Simulation summary

When an isolated sheet of HfSSe (uniaxial ε = +3.2% along the shortest lattice translation) is calculated with r2SCAN (remark: doubtful), the electron affinity is 4.9 eV.
When CoZnTe<sub>2</sub> (P3m1, No. 156) (ε<sub>biax</sub> = +1.5% in the (11-20) plane) is calculated with PBEsol, the calculated band gap is 0.0 eV.
We ran PBE on B2 thallous chloride and found that its hole mass (harmonic mean over directions) is 0.370 m_e. Experimentally, it has a hole mass of 0.98 m_e (along perpendicular to [100], polaron mass, X point, perpendicular to 100, cyclotron resonance).
We ran r2SCAN on SiPb (I-4m2, No. 119) and found that its density of states within about 0.2 eV of the Fermi level is 0.452 states/eV per atom and its mean Fermi velocity is 11.89 10⁵ m/s.
When ordered Mg<sub>2</sub>Ge<sub>0.5</sub>Si<sub>0.5</sub>O<sub>4</sub> (P3m1, No. 156) is calculated with mBJ, the mean electron effective mass is 0.52 m_e.
When WVC (Pna2<sub>1</sub>, No. 33) is calculated with PBEsol, the density of states within about 0.4 eV of the Fermi level is 0.522 states/eV per atom.
We ran PBEsol on Mg<sub>2</sub>ZnO<sub>3</sub> (P6<sub>3</sub>mc, No. 186) and found that its formation energy is -2.3 eV/atom.
We ran PBE on ZrTa<sub>5</sub>C<sub>6</sub> (C2/m, No. 12) and found that its formation energy is -0.7 eV/atom.
We ran rev-vdW-DF2 on CdZnO2 (P4mm) (on the lattice of CdSnO2) and found that its density of states within about 0.2 eV of the Fermi level is 0.165 states/eV per atom and its mean Fermi velocity is 3.782 10⁵ m/s.
We ran PBEsol on an isolated sheet of lead monoselenide (ε<sub>yy</sub> = +1%, other strain components zero, y in-plane and ⊥ shortest lattice vector) (remark: without LO-TO splitting) and found that its highest zone-center phonon frequency is 172 cm-1.
When anatase TiO2 (I41/amd) (+1.6% biaxial strain in the (100) plane, other dimensions held) is calculated with GFN1-xTB (tight binding) (remark: doubtful), the mean electron effective mass is 1.11 m_e. Experiment gives unstrained TiO2 (anatase, I41/amd) an electron mass of 1 m_e (smallest effective mass, slightly oxygen-deficient).
We ran SevenNet-l3i5 (machine-learned potential) on Fe<sub>3</sub>Co (Cmmm, No. 65) (+3% [010] uniaxial strain) and found that its volume is 11 Å³/atom.